Al5CuO9 (space group #147)
functional: r²SCAN
modulus of rigidity: 151 GPa
Young's modulus: 376 GPa

Ir2MnW (space group #51)
functional: r²SCAN
volume: 14.3 Å³/atom

CuPt-ordered Ga2SbAs
functional: r²SCAN
ρ: 5.40 g/cm³
energy relative to competing phases: 40 meV per atom
cohesive energy: 3.07 eV/atom
density of states at the Fermi level: 0.01 per eV per atom

Sc3ZrGaSi2Te (space group Cmcm)
functional: r²SCAN+rVV10
ρ: 4.96 g/cm³
energy relative to competing phases: 24 meV per atom
cohesive energy: 5.20 eV/atom
density of states at the Fermi level: 0.54 per eV per atom